Calculated properties

Compound & Space group & Case & Functional & Remark & Surface energy [J/m²] \\
\hline
SrFe2P2(101) surface & I4/mmm, tetragonal & 7.1 Å thick & r2SCAN & doubtful: it includes the strain energy of another functional's geometry & 1.24 \\
YAgAl(11-20) surface & P-6m2, hexagonal & 6.9 Å thick & r2SCAN+D3(BJ)-ATM & doubtful: the cells may differ in a second way, such as a distortion that only some of them made, so their differences needn't come from the stated change & 1.50 \\
In5P4Sb & Imm2 & (010) surface, 10.6 Å film & MACE-MPA-0 (machine-learned potential) & - & 0.51 \\
RhGaSb(110) surface & F-43m, cubic & 10.8 Å thick & r2SCAN & - & 0.92 \\
La2IrAg(11-20) surface & R-3m, rhombohedral & 6.3 Å thick & r2SCAN & doubtful: the cells may differ in a second way, such as a distortion that only some of them made, so their differences needn't come from the stated change & 0.98 \\
SrRuRhSi2(100) surface & I-4m2, tetragonal & 6.2 Å thick & r2SCAN & - & 1.80 \\
MgHf4N5(110) surface & I4/m, tetragonal & 10.0 Å thick & PET-OMat-S (machine-learned potential) & - & 2.02 \\
Rb2PdSSe(100) surface & Cmc21, orthorhombic & 3.7 Å thick & MS-PBEl & doubtful: it includes the strain energy of another functional's geometry & 0.39 \\
Cu2SiSeTe2(110) surface & Cmc21, orthorhombic & 12.1 Å thick & LAK & doubtful: it includes the strain energy of another functional's geometry & 0.33 \\
Y4SiAs2Se(100) surface & I-4m2, tetragonal & 5.7 Å thick & PBEsol & - & 0.78 \\
YbGa2Al2(100) surface & I4/mmm, tetragonal & 6.2 Å thick & r2SCAN & - & 1.05 \\
InBSb2(11-20) surface & P3m1, trigonal & 4.0 Å thick & MACE-MPA-0 (machine-learned potential) & - & 0.24 \\
Cs3F2Cl(10-10) surface & P-3m1, trigonal & 11.4 Å thick & TM & doubtful: it includes the strain energy of another functional's geometry & 0.36 \\
Tl2Cu2ZrS4(010) surface & C2/m, monoclinic & 5.6 Å thick & r2SCAN+SOC & doubtful: it includes the strain energy of another functional's geometry & 0.47 \\
Sc3Ni2Ga(110) surface & P4/mmm, tetragonal & 9.0 Å thick & PBEsol & - & 1.41 \\
Mg2ScZn(110) surface & P4mm, tetragonal & 8.9 Å thick & r2SCAN & - & 0.98 \\
GaSiO3 & P-31m & (10-10) surface, 8.1 Å film & r2SCAN & - & 1.35 \\
YRh2B2C(100) surface & I4/mmm, tetragonal & 9.4 Å thick & LDA & doubtful: it includes the strain energy of another functional's geometry & 2.29 \\
Rb2SrSn2Se4(010) surface & C2/m, monoclinic & 6.3 Å thick & r2SCAN+D3(BJ)-ATM & doubtful: it includes the strain energy of another functional's geometry & 0.45 \\
Zr3NbCu2(110) surface & P4/mmm, tetragonal & 9.3 Å thick & r2SCAN & - & 1.70 \\
CrNi4 & I4/m & (101) surface, 8.7 Å film & optB88-vdW & doubtful: it includes the strain energy of another functional's geometry & 3.23 \\
Cu4Al(0001) surface & P-3m1, trigonal & 20.3 Å thick & PBEsol & - & 1.67 \\
KAg3Te2(110) surface & C2/m, monoclinic & 4.3 Å thick & PBEsol & - & 0.35 \\
LaPdCd(10-10) surface & P-62m, hexagonal & 6.6 Å thick & r2SCAN & - & 1.13 \\
SrGaAlSe4(101) surface & P4/nbm, tetragonal & 12.0 Å thick & PBEsol & - & 0.62 \\
Pd8ZnIn2(110) surface & C2/m, monoclinic & 7.8 Å thick & PET-OMat-S (machine-learned potential) & - & 1.33 \\
CoPdAs6(110) surface & C2/m, monoclinic & 8.9 Å thick & r2SCAN & doubtful: it includes the strain energy of another functional's geometry & 0.91 \\
RhPdBi4(101) surface & P4/mmm, tetragonal & 11.6 Å thick & PBEsol & - & 0.67 \\
YNi4As2(001) surface & P42/mnm, tetragonal & 7.5 Å thick & SOGGA & doubtful: it includes the strain energy of another functional's geometry & 1.91 \\
GdSi (gadolinium monosilicide) & Pnma, orthorhombic & (010)-oriented surface, 5.8 Å thick & SevenNet-l3i5 (machine-learned potential) & - & 1.02 \\
WTiO4(110) surface & I41md, tetragonal & 11.9 Å thick & HSE12 & doubtful: it includes the strain energy of another functional's geometry & 0.62 \\
LaZnPO(101) surface & P4/nmm, tetragonal & 3.6 Å thick & r2SCAN+D3(BJ) & doubtful: it includes the strain energy of another functional's geometry & 0.91 \\